crystal & symmetry & case & method & remark & A_iso(¹⁷⁷Hf) [MHz] & ¹⁷⁷Hf anisotropic hyperfine parameter b (A∥ = a + 2b) [MHz] \\
\hline
m-hafnia & - & Li interstitial complexed with an In-on-Hf substitution (Li(i)–In(Hf)), charge +1, spin 1/2, about C1 symmetry, nucleus: Hf with 7 O at 2.07 to 2.19 Å, 2.16 Å from the atom with the most spin & r²SCAN on HSE06 geometries & the isotropic part lacks core polarization & -18.7 & -0.60 \\
HZO & No. 7 & Mn-on-Hf substitution (Mn(Hf)), polar orthorhombic phase, Hf and Zr in alternate (001) planes, charge 0, spin 3/2, about C1 symmetry, nucleus: Hf with 7 O at 2.02 to 2.37 Å, 3.43 Å from the atom with the most spin & DD-PBE0 on HSE06 geometries & hardly checked against measurements for such a metal; the isotropic part lacks core polarization & 2.01 & 0.23 \\
zircon-type hafnium silicate & - & vacant O site complexed with a Ti-on-Hf substitution (Va(O)–Ti(Hf)), charge +1, spin 1/2, about Cs symmetry, nucleus: Hf with 8 O at 2.11 to 2.27 Å, 3.62 Å from the atom with the most spin & DD-PBE0 on HSE06 geometries & hardly checked against measurements for such a metal; the isotropic part lacks core polarization & 8.27 & 0.42 \\